Calculated properties

r2SCAN gives vacancy-mediated Mg diffusion in MoP (No. 187) (substitutional on the Mo site, paired with V_Mo) (remark: a structure wasn't relaxed in its final electronic state) a magnesium Bader net charge in the minimum-energy state of 1.66 e, a Mg magnetic moment in the lowest-energy configuration of 0 μ_B, a relaxation volume in the lowest-energy state of 3.2 Å³, a minimum Mg-P distance in the ground state of 2.54 angstrom and a minimum Mg-Mo distance in the ground state of 3.16 angstrom.

r2SCAN predicts that a complex of a H interstitial defect and Mg substituting for Al (H_i–Mg_Al) in rhombohedral AlLaO3 (No. 167) (charge -2, atom: Mg with 6 O at 1.99 to 2.06 Å and 1 H at 2.09 Å, part of the defect) has a ground-state q_Bader(Mg) of 1.67 e.

r2SCAN predicts that vacancy-mediated Mg diffusion in HfN (No. 225) (substitutional on the Hf site, paired with V_Hf) has a net Bader charge of the Mg atom in the transition state of 1.70 e, a Mg magnetic moment at the saddle point of 0 μ_B, a defect relaxation volume in the saddle-point configuration of 2.2 Å³, a shortest Mg–N separation in the transition-state geometry of 2.06 angstrom and a shortest Mg–Hf separation in the transition-state geometry of 2.62 angstrom.

r2SCAN gives a complex of S substituting for N and Mg substituting for Ga (SN–MgGa) in GaN (charge 0, atom: Mg with 3 N at 1.99 Å and 1 S at 2.36 Å, part of the defect) a ground-state q_Bader(Mg) of 1.61 e.

r2SCAN gives interstitial Mg in amorphous Ir45Ta55 (initially placed in the largest voids and relaxed, averaged over sites) (remark: a learned potential made the glass) a Bader charge of Mg at the saddle point of the lowest-barrier hop of 1.53 e, an atomic volume of Mg from Bader analysis, saddle point of the easiest hop of 5.1 Å³, a magnetic moment on Mg at the transition state for the lowest-energy-barrier hop of 0 μ_B and a d_min(Mg–X), X = any atom, at the lowest-energy-barrier saddle point of 2.43 angstrom.

r2SCAN gives brittle cleavage along a (111) sheet of Mg solutes occupying Ir lattice sites in Ir (No. 225) (Mg coverage 3.91 atoms nm⁻² or 1 per 4 primitive 1×1 cells, no net cell charge, cleavage through a 2.22 Å interlayer gap, Mg on the relaxed free surface after separation) a partial charge on magnesium from Bader analysis of 1.56 e, a minimum Mg-Ir distance of 2.759 angstrom and a vertical position of Mg with respect to the outermost host atom (positive outward) of 0.47 angstrom.